With RPBE//r2SCAN+rVV10, we obtain for initially bare Mo(110), after adsorbing 14.3 Br per nm² (0.84 nm² cell) (remark: a rebuilt layer, which a real surface needn't reach; r2SCAN+rVV10 missed its lab check on level shifts) a φ of 5.51 eV and a work function shift with respect to the unmodified surface of 1.13 eV.
With DFT-r2SCAN, we obtain for a suspended (010)-oriented film, 0.67 nm in thickness, of NiSi (space group Pnma) (4 atomic layers, with 3.5 N atoms/nm² adsorbed in an ordered layer on the top face) (remark: this method missed its lab check on elements' work functions) an average work function of the top and bottom surfaces of 4.77 eV.
With PBEsol on rescaled r2SCAN geometries, we obtain for a suspended (0001)-oriented film, 1.49 nm in thickness, of Ru (space group P63/mmc) (7 atomic layers) (remark: this method missed its lab check on elements' work functions) an electron work function of 5.14 eV.
Calculations on an adlayer of Cp on Si-terminated tetragonal MoSi2(112) (1.65 nm² cell) with rev-vdW-DF2 yield a WF at 4.2 per nm² of 4.53 eV, an average QTAIM (Bader) charge per adsorbate at 4.2 nm⁻² of -0.61 e, a WF at 4.8 per nm² of 4.45 eV and an average QTAIM (Bader) charge per adsorbate at 4.8 nm⁻² of -0.61 e.
With rev-vdW-DF2, we obtain for an acac overlayer on the (111) face of rhodium (1.57 nm² cell, acac: acetylacetonate) a WF at 0.6 per nm² of 4.95 eV, an average QTAIM (Bader) charge per adsorbate at 0.6 nm⁻² of -0.71 e, a WF at 1.3 per nm² of 4.63 eV, an average QTAIM (Bader) charge per adsorbate at 1.3 nm⁻² of -0.74 e, a WF at 1.9 per nm² of 4.37 eV and an average QTAIM (Bader) charge per adsorbate at 1.9 nm⁻² of -0.76 e.
Calculations on an adlayer of atomic Al on Al/Ni-terminated NiAl(110) (0.94 nm² cell) with rev-vdW-DF2 (remark: at best metastable in rev-vdW-DF2) yield a WF at 14.9 per nm² of 4.08 eV.
Calculations on bare RuAl(110) following fluorine adsorption, 16.0 × 10¹⁴ cm⁻² F added (1.00 nm² cell) with RPBE//r2SCAN+rVV10 (remark: a rebuilt layer, which a real surface needn't reach; r2SCAN+rVV10 missed its lab check on level shifts; r2SCAN+rVV10's magnetism here may be an artefact) yield a φ of 5.83 eV and a work function shift with respect to the unmodified surface of 1.25 eV.
Calculations on an inhibitor layer of ethanol (bound by EtOH → C2H5O* + ½ H2) on clean Cu(111) surface (1.48 nm² cell, 0.7 molecules per nm²) with r2SCAN+rVV10 yield an E_vac − EF of 4.55 eV.